crystal; system; method; remark; energy of molecular adsorption, with negative values meaning bound [eV]
amorphous SiO2 with 4.1 OH per nm²; "bis(tert-butylimido)bis(dimethylamido)molybdenum adsorbed on a full inhibitor layer of bis(dimethylamino)dimethylsilane (bound by SiMe2(NMe2)2 + H* → SiC4H12N* + C2H7N; 2.1 per nm²), less one molecule per cell,, 1.45 nm² cell"; ωB97M-V//r2SCAN+rVV10; "not checked against measurements; one patch of a glass that a learned potential made; the reference layer relaxed to a lower form; the slab has a lower form"; -1.00